DFT results

formula, space group, system, measured, theory, remark, result
InBAl8As6Sb4, Pm, -, -, PET-OMAD-S (machine-learned potential), -, polycrystalline shear modulus in the Voigt-Reuss-Hill approximation 30.21 GPa; Young's modulus (Voigt–Reuss–Hill average) 77.51 GPa; maximum zone-centre phonon frequency ω_max of the modelled cell 573.3 cm^-1; BAl4As3Sb2–InAl4As3Sb2 mixing energy (R3m endmembers as reference) -17.01 meV/atom
ordered Cd0.75Zn0.25Se, P3m1, -, -, PET-MAD-S 1.6 (machine-learned potential), -, volume per atom 27.3 Å3/atom
FeB-type HfSi, Pnma, "(100) surface, 3.5 Å film", -, optB88-vdW, -, density of states within about 0.2 eV of the Fermi energy 0.813 states/eV per atom
arsenopyrite iron arsenic sulfide, -, "(001) slab, 5.3 Å film", -, PBEsol, doubtful, average nearest-neighbor distance ⟨dNN⟩ 2.183 angstrom; film thickness (nucleus to nucleus) 3.367 angstrom; closest atom–atom distance 2.129 angstrom
δ-CsPbI3, Pnma, "(010) surface, 9.5 Å film", -, HSE06, -, calculated direct band gap 3.499 eV
PbNiI4, C2/m, "2D slab, 2 layers", -, rev-vdW-DF2, -, calculated energy band gap 0.50 eV
ordered Zr0.25Ti0.75Si, Pm, -, -, PBE, -, a 5.101 angstrom; lattice constant b 3.685 angstrom; c-axis lattice parameter 6.676 angstrom
Sc2Y, R-3m, -, -, PBEsol, -, E_f 0.04 eV/atom
Cd2ZnTe3, P3m1, -, -, MACE-MPA-0 (machine-learned potential), -, E_f -0.48 eV/atom
Al6PSb3As2, Pm, -, -, PBEsol, -, volume per atom 25.5 Å3/atom
wurtzite silicon carbide, -, "(10-10) slab, 8.0 Å film, hydrogen-capped", -, PBEsol, -, CBM depth below vacuum 2.11 eV
TaMoSe3Te, P3m1, "P substitutional on Te, 1 in 4", -, LDA, doubtful: it includes the strain energy of another functional's geometry, ΔE_sub 0.18 eV
indium bismuthide, P6_3/mmc, "(11-20) slab, 6.5 Å film", -, PBE, -, work function φ 4.38 eV
AuCuSn2, -, "(10-10)-cut slab, about 8 Å thick, with Sb for the outermost Sn", -, PBE, -, calculated energy band gap 0.00 eV
K2MgZnF6, Fm-3m, "neutral Mg antisite on the K site, 30-atom cell", -, revPBE+D3, doubtful, total spin moment per cell 0.000 μB; largest local spin magnetic moment μ_spin 0.000 μB
ordered Sn0.5Ge0.5N, Ima2, "(010) slab, 7.8 Å film", -, PBE0@PBE, -, CBM depth below vacuum 2.75 eV
τ-Ti3Co20B6, -, -, a = 10.526 Å (298 K), PBE, -, a 10.49 angstrom
Sb4PTe5, -, "2D slab, far pair", -, PBE, -, calculated width of the largest electronic gap close to EF 0.766 eV; calculated electronic gap between occupied and empty levels 0.000 eV
niobium diselenide, P6_3/mmc, "neutral vacancy on the Nb sublattice, 24-atom cell, Nb-rich", -, optB86b-vdW, doubtful: it includes the strain energy of another functional's geometry, formation energy E_f 4.13 eV
Hf4S2Se3Te3, P3m1, "neutral Te vacancy (site 3 of 3), 36-atom cell", -, PBE+D3(BJ), -, density of states within about 0.4 eV of the Fermi energy 0.314 states/eV per atom
Ga2AlSb3, P3m1, -, -, PBE, -, E_f -0.16 eV/atom
GeBiSbSe4, -, "neutral Bi antisite on the Sb site in a sheet, 28-atom cell", -, r²SCAN, doubtful, CBM depth below vacuum 4.65 eV
tantalum carbide, P6_3mc, "neutral C self-interstitial, 36-atom cell", -, PBE, -, density of states within about 0.4 eV of the Fermi energy 0.369 states/eV per atom
TiNbO4, Imm2, -, -, revTPSS, doubtful: it includes the strain energy of another functional's geometry, E_f -2.66 eV/atom
ordered CrI1.5Br1.5, -, 2D slab, -, LDA, doubtful, valence band maximum below the vacuum level 6.25 eV
TaPtSe4, P-3m1, "neutral Se antisite on the Pt site, 24-atom cell, from the pure elements", -, r2SCAN+rVV10, doubtful: it includes the strain energy of another functional's geometry, formation energy E_f 1.91 eV
pyrite-type palladium diselenide, -, "(111) slab, 7.3 Å film", -, r²SCAN, doubtful: it includes the strain energy of another functional's geometry, surface formation energy 0.71 J/m^2
omega-phase titanium, -, "(11-20) slab, 9.0 Å film", Ti (P63/mmc): work function 4.09 eV (mean of literature values), PBE, -, work function φ 4.39 eV
Cs2PbO3, Cmcm, "neutral Cs self-interstitial, 36-atom cell", -, PBE+D3(BJ), -, calculated width of the largest electronic gap close to EF 1.609 eV; calculated electronic gap between occupied and empty levels 0.000 eV
γ-brass Au5Cd8, -, -, -, r²SCAN, -, E_f -0.16 eV/atom
ordered RuGe0.5Si0.5, P2_1, -, -, PBEsol, -, E_f -0.50 eV/atom
Nb5CN4, I4/m, "neutral O interstitial defect, 30-atom cell", -, r²SCAN, -, density of states within about 0.4 eV of the Fermi energy 0.359 states/eV per atom